Crystal, Case, Method, Remark, ⁷¹Ga quadrupolar coupling constant C_Q [MHz]
amorphous InGaZnO4 of low density (5.24 g/cm³), "Ga atom (bonded to 4 O; 3.91 Å from the defect) at interstitial H (charge -1; as H on metal; nearest metals Zn at 1.6 Å, Zn at 1.8 Å, Zn at 3.3 Å, Ga at 3.4 Å and Ga at 3.7 Å)", LAK on r²SCAN geometries, such values missed their lab check; a learned potential made the glass; usually not the lowest form at this charge, 20.2